First-principles data

beta-AgGaO2, temperature: 300 / r2SCAN / r2SCAN BTE 4ph share of heat-carrying phonon scattering at room temperature: 32 % / thermal-conductivity-weighted median phonon mean free path at room temperature from r2SCAN BTE calculations: 2.1 nm